At the PBEsol on HSE06 geometries level, aluminum-site zinc adjacent to an aluminum monovacancy in AlN (aluminium nitride) (charge 0, spin 1, about Cs symmetry, nucleus: Al with 4 N at 1.85 to 1.90 Å, 4.66 Å from the atom with the most spin, mean of 2 alike) (remark: the ground state is unsure; may be spin-contaminated; the isotropic part lacks core polarization) shows an isotropic ²⁷Al hyperfine coupling a of 8.98 MHz and an axial ²⁷Al hyperfine coupling b (A∥ = a + 2b) of -0.34 MHz. According to DD-PBE0 on HSE06 geometries, oxygen-site carbon adjacent to aluminum-site silicon in sapphire (aluminum(III) oxide) (charge 0, spin 1/2, about C1 symmetry, nucleus: Al with 5 O at 1.88 to 2.02 Å and 1 C at 1.92 Å, 1.92 Å from the atom with the most spin) (remark: the isotropic part lacks core polarization) has an isotropic ²⁷Al hyperfine coupling a of -19.6 MHz and an axial ²⁷Al hyperfine coupling b (A∥ = a + 2b) of 2.79 MHz.